Calculations on MgAl2GeN4 (I-42m) with r²SCAN yield a modulus of rigidity of 109 GPa, a modulus of elasticity of 275 GPa, a lateral contraction ratio ν of 0.26, a crystallographic density D_x of 3.89 g/cm³, a bulk modulus B of 189 GPa and a universal anisotropy factor A_U of 1.4.

Calculations on layered antiperovskite Li7O2Br3 (I4/mmm) with r²SCAN yield a modulus of rigidity of 27.8 GPa, a modulus of elasticity of 67.6 GPa, a lateral contraction ratio ν of 0.21, a crystallographic density D_x of 3.18 g/cm³, a bulk modulus B of 38.5 GPa and a universal anisotropy factor A_U of 0.41.